Simulation summary

At the DFT (PBEsol) level, Cd2BiSbGa2S8 in C2 (remark: doubtful: the cell and its end members may not have kept one structure) shows an energy of mixing from CdBiGaS4 and CdSbGaS4 in the I-4 structure of 0.344 meV/atom.